1. Sc2TaNbN4(11-20) in P-6m2, 6.2 Å thick film: PET-MAD-S 1.6 (machine-learned potential) surface energy σ 3.0 J m⁻²
2. Mg2PdZn(1 1 0) in P4/mmm, 9.1 Å thick film: DFT-PBE (remark: doubtful: it includes the strain energy of another functional's geometry) surface energy σ 0.9 J m⁻²
3. MoGeSi(0 1 0) in Cmmm, 12.1 Å thick film: DFT-PBE surface energy σ 1.6 J m⁻²
4. YLuO3 in P63/mmc, (11-20) surface, 3.6 Å film: AM05 (remark: doubtful: it includes the strain energy of another functional's geometry) surface energy σ 1.1 J m⁻²
5. Ag3Al4(11-20) in R3m, 5.8 Å thick film: DFT-PBE (remark: doubtful: it includes the strain energy of another functional's geometry) surface energy σ 1.0 J m⁻²
6. InGaAsSb(11-20) in P3m1, 6.6 Å thick film: DFT-PBE surface energy σ 0.3 J m⁻²
7. rutile VO2(1 0 0) in P42/mnm, 6.9 Å thick film: SevenNet-0 (machine-learned potential) surface energy σ 0.7 J m⁻²
8. FeCoPt(1 0 0) in Imm2, 6.6 Å thick film: MACE-MPA-0 (machine-learned potential) surface energy σ 2.1 J m⁻²
9. ordered Ga0.5Al0.5(1 0 0) in C2/m, 14.2 Å thick film: PET-OMAD-S (machine-learned potential) surface energy σ 0.7 J m⁻²
10. PtPdSi2 in Pmn21, (100) surface, 7.1 Å film: PET-MAD-S 1.6 (machine-learned potential) surface energy σ 1.5 J m⁻²
11. α-Al2O3 in R-3c, (0001) surface, 4.4 Å film: DFT (r2SCAN) (remark: doubtful: it includes the strain energy of another functional's geometry) surface energy σ 1.9 J m⁻² [measured: Al2O3 (R-3c): mean surface energy = 1 J/m² (from equilibrium with liquid nickel, sessile drop)]
12. InAlB2Sb4(0 1 0) in Cm, 6.1 Å thick film: PBE+D3(BJ) (remark: doubtful: it includes the strain energy of another functional's geometry) surface energy σ 0.5 J m⁻²
13. beta-Ge3N4(0001), 4.6 Å thick film: PET-OMAD-S (machine-learned potential) surface energy σ 2.2 J m⁻²
14. Cd2Zn3S3Se2(11-20) in R3m, 3.9 Å thick film: DFT-PBE (remark: doubtful: it includes the strain energy of another functional's geometry) surface energy σ 0.2 J m⁻²
15. HfTiSi2 in Pmn21, (010) surface, 6.6 Å film: DFT-PBE (remark: doubtful: it includes the strain energy of another functional's geometry) surface energy σ 2.6 J m⁻²
16. B3BiAsSb(11-20) in P3m1, 7.3 Å thick film: LAK (remark: doubtful: it includes the strain energy of another functional's geometry) surface energy σ 0.9 J m⁻²
17. CrB-type CaSi(0 0 1), 5.8 Å thick film: DFT-PBEsol surface energy σ 1.0 J m⁻²
18. TiWO5 in Pmn21, (100) surface, 7.6 Å film: DFT-PBEsol surface energy σ 0.5 J m⁻²
19. Zr2Rh(1 0 1) in I4/mcm, 6.3 Å thick film: DFT (r2SCAN) surface energy σ 1.8 J m⁻²
20. wurtzite BP(10-10), 13.8 Å thick film: DFT-PBE surface energy σ 1.5 J m⁻²
21. Mg2ZnO3(10-10) in P-3m1, 7.8 Å thick film: DFT-PBEsol surface energy σ 2.7 J m⁻²
22. TaVC2(10-10) in R-3m, 3.5 Å thick film: PET-OMat-S (machine-learned potential) surface energy σ 2.6 J m⁻²
23. hexagonal NbSi2(0001), 10.9 Å thick film: r2SCAN+rVV10 (remark: doubtful: it includes the strain energy of another functional's geometry) surface energy σ 2.7 J m⁻²
24. Al4P2AsSb in Cm, (010) surface, 10.1 Å film: PET-OMat-S (machine-learned potential) surface energy σ 0.6 J m⁻²